{"formula": "P in place of Si at the interface of NiSi2(110) on Si(110)", "case": "1.59×10¹⁴ per cm²", "xc": "r²SCAN", "remark": "a nearly equal site gives another shift; an idealized interface; this method failed its lab check", "E(impurity at interface) − E(impurity in bulk Si) [eV]": -0.52, "impurity segregation energy (interface minus bulk NiSi2) [eV]": -0.81, "transfer energy from bulk Si to bulk NiSi2 [eV]": 0.29, "ΔΦ_Bn (doped − undoped) [eV]": -0.27}
{"formula": "Ir2P on 3C-SiC(001)", "xc": "r2SCAN with HSE06 band edges", "remark": "this method failed its lab check", "n-type Schottky barrier height [eV]": 0.90, "p-type Schottky barrier height [eV]": 1.32}